Computed values

Compound; System; Functional; Remark; Electron barrier with polarization pointing away from the electrode minus that with it pointing toward the electrode [eV]
polar o-phase (Pca21) HfO2(001) capacitor with NiO2-terminated LaNiO3(001) top and bottom electrodes shorted together; 8 cation planes thick, cubic perovskite LaNiO3 strained to fit the film, abrupt single-domain model, polarization counted from cubic fluorite; PBEsol on r2SCAN+rVV10 geometries; "the same calculation in r2SCAN+rVV10 missed its lab check; the electrode is strained by up to 6.6%; an electrode reconstructed; a band edge is near the Fermi level in r2SCAN+rVV10, so carriers may spill into the film; includes any change in the interface's bonding"; 0.22